r2SCAN+U run on rhombohedral LiNi3O6 [R3] finished: largest atom-resolved magnetic moment = 1.12 μB, J_s = 0.13 T, abs(P(E_F)) = 100 %, energy of the lowest non-ferromagnetic order relative to the ferromagnetic state = 27 meV per magnetic atom
r2SCAN+U run on monoclinic Ca2TiVO6 [P21/c] (remark: the magnetic order is undecided) finished: largest atom-resolved magnetic moment = 0.79 μB, J_s = 0.00 T, energy of the lowest non-ferromagnetic order relative to the ferromagnetic state = -1 meV per magnetic atom
r2SCAN+rVV10 run on orthorhombic Mn4Rh3Te4 [Amm2] finished: largest atom-resolved magnetic moment = 4.18 μB, J_s = 0.90 T, abs(P(E_F)) = 73 %, energy of the lowest non-ferromagnetic order relative to the ferromagnetic state = 27.4 meV per magnetic atom
DFT (PBE) run on hexagonal Mn2ReN3 [P63/mmc] finished: largest atom-resolved magnetic moment = 2.71 μB, J_s = 0.00 T, abs(P(E_F)) = 0.0 %, energy of the lowest non-ferromagnetic order relative to the ferromagnetic state = -188 meV per magnetic atom
r2SCAN meta-GGA run on Li7GdAg2 [C2/m] (remark: the magnetic order is undecided) finished: largest atom-resolved magnetic moment = 7.34 μB, J_s = 0.00 T, abs(P(E_F)) = 0.0 %, energy of the lowest non-ferromagnetic order relative to the ferromagnetic state = -2 meV per magnetic atom
r2SCAN meta-GGA run on monoclinic KCuF4 [P21/m] finished: largest atom-resolved magnetic moment = 1.23 μB, J_s = 0.28 T
r2SCAN meta-GGA run on Na2Sr2MnTe4 [P42/mmc] finished: largest atom-resolved magnetic moment = 4.24 μB, J_s = 0.00 T, energy of the lowest non-ferromagnetic order relative to the ferromagnetic state = -164 meV per magnetic atom
r2SCAN meta-GGA run on Ag2RuTaO6 [P21/c] finished: largest atom-resolved magnetic moment = 1.32 μB, J_s = 0.00 T, abs(P(E_F)) = 0.0 %, energy of the lowest non-ferromagnetic order relative to the ferromagnetic state = -122 meV per magnetic atom
r2SCAN+U run on rhombohedral VSiF6 [R-3] (remark: the magnetic order is undecided) finished: largest atom-resolved magnetic moment = 2.31 μB, J_s = 0.38 T, energy of the lowest non-ferromagnetic order relative to the ferromagnetic state = 0.1 meV per magnetic atom
HSE06 hybrid DFT run on orthorhombic AcCoO3 [Imma] finished: largest atom-resolved magnetic moment = 3.02 μB, J_s = 0.00 T
r2SCAN meta-GGA run on monoclinic Co3NiPtCu [C2] finished: largest atom-resolved magnetic moment = 2.07 μB, J_s = 1.14 T, abs(P(E_F)) = 65 %, energy of the lowest non-ferromagnetic order relative to the ferromagnetic state = 103.4 meV per magnetic atom
r2SCAN+rVV10 run on monoclinic Na2CuMnCl6 [P21/c] finished: largest atom-resolved magnetic moment = 4.30 μB, J_s = 0.00 T, energy of the lowest non-ferromagnetic order relative to the ferromagnetic state = -6.6 meV per magnetic atom